First-principles data

## reaction Ru(cymene)(tmm)* → Ru(cyclo[C(CH(CH3)2)CHCHC(CH2)CHCH])(tmm)* + H* on Ru(0001), cymene: p-cymene, tmm: trimethylenemethane
harmonic transition-state theory on r2SCAN+rVV10//rev-vdW-DF2 results
remark: the same calculation in rev-vdW-DF2 missed its lab check on barriers; an adsorbate's ring lies on the surface, and has nearly left its metal
log10 of the backward rate constant in s⁻¹ (300 °C, per site at unit coverages): -22.0

## H₂O(ads) → OH(ads) + H(ads) on Mo(321) at a (CH₃)₃CN precoverage of 3.0 nm⁻², surface cell area 1.67 nm²
harmonic transition-state theory on optB88-vdW//rev-vdW-DF2 results
remark: the same calculation in rev-vdW-DF2 missed its lab check on clean surfaces' barriers; the layer has a lower arrangement that the search missed; counts from the reactant's rearranged layer; the top may be too high, as its layer is in a higher form than the reactant's; the search may have missed a lower arrangement of the layer
log10 of the backward rate constant in s⁻¹ (300 °C, per site at unit coverages): -5.0